When a free-standing (100) film of 6 cation layers cut from polar orthorhombic (Pca21) ZrO2 (polar axis c, 1×2 cell, bare, doped with 2 Gd for Zr and 1 O vacancy per 51 Å² cell, dopants in the middle layers) is calculated with r2SCAN on r2SCAN+rVV10 geometries (remark: not checked against measurements; the doped film is only metastable), the energy to dissolve cubic bixbyite Gd2O3 in the host and precipitate monoclinic ZrO2 is 0.682 eV per Gd and the absolute value of the change in the vacuum potential jump on dopant incorporation is 0.33 eV.

We ran LDA on r2SCAN+rVV10 geometries on an unsupported 6-cation-layer HfO2 (-111) slab cleaved from the monoclinic P21/c phase (no surface passivation, Gd incorporated mid-film on Hf sites, 2 per 44 Å² cell along with 1 oxygen vacancy) (remark: not checked against measurements) and found that its energy to dissolve cubic bixbyite Gd2O3 in the host and precipitate monoclinic HfO2 is 0.714 eV per Gd and its absolute value of the change in the vacuum potential jump on dopant incorporation is 0.51 eV.

When an unsupported 6-cation-layer Hf0.5Zr0.5O2 (-111) slab cleaved from the monoclinic P21/c phase (Hf and Zr in alternate planes, bare, doped with 2 Gd for Hf and 1 O vacancy per 44 Å² cell, dopants in the outermost cation layer) is calculated with r2SCAN on r2SCAN+rVV10 geometries (remark: not checked against measurements), the energy to dissolve cubic bixbyite Gd2O3 in the host and precipitate monoclinic HfO2 is -0.384 eV per Gd and the ΔE_vac(doped) − ΔE_vac(undoped) with ΔE_vac taken as dopant-side face minus far face is -1.16 eV.